formula  system  method  remark  result
amorphous In-Ga-O with In:Ga = 3:1  O vacancy holding one H (charge -1; with two electrons trapped on metals)  r2SCAN  not checked against measurements; a learned potential made the glass; with the core hole its sign may differ; most sites may ionize in a larger cell; some sites aren't minima in HSE06; some sites include a lasting rearrangement of the glass; most sites are probably less stable than at charge +1  scatter (1σ) of the initial-state O 1s binding-energy shift among 18 sites, each averaged over the O within 4 Å of the defect, relative to the same atoms without it 0.12 eV
amorphous In-Ga oxide (In:Ga = 1:1)  O vacancy holding one H (charge +1)  r2SCAN  not checked against measurements; a learned potential made the glass; with the core hole its sign may differ; some sites aren't minima in HSE06; some sites include a lasting rearrangement of the glass  scatter (1σ) of the initial-state O 1s binding-energy shift among 24 sites, each averaged over the O within 4 Å of the defect, relative to the same atoms without it 0.09 eV